| formula | space group | system | functional | mean Li half-cell voltage on discharge to 0.05 V [V] | specific capacity for lithium down to 0.05 V [mAh/g] | ΔV/V0 after Li uptake to a lower cutoff of 0.05 V [%] |
|---|---|---|---|---|---|---|
| cubic CoSc₂S₄ | Fd3̄m | - | r²SCAN | 0.84 | 774 | 68 |
| monoclinic tantalum dioxide | P2₁/c | - | r²SCAN+rVV10 | 0.80 | 503 | 89 |
| cubic MnHf₂S₄ | Fd3̄m | - | r²SCAN | 0.92 | 397 | 67 |
| Nb2WO8 | Cm | - | r²SCAN | 1.14 | 862 | 58 |
| triclinic Sc₇Zr₂S₁₁ | P1̄ | metal: Li, role: anode | r²SCAN | 0.32 | 694 | 90 |
| ZrTa2O6(O2) | F222 | - | r²SCAN | 1.23 | 553 | 54 |
| trigonal Sc₆Zr₂S₉ | P3̄1m | - | r²SCAN+rVV10 | 0.23 | 651 | 94 |